monoclinic C6O3N6 (space group No. 4) by r2SCAN+rVV10 -> crystallographic density Dx 1.81 g/cm^3, energy above the lowest-energy combination of other phases 736 meV/atom, cohesive energy per atom 5.27 eV atom⁻¹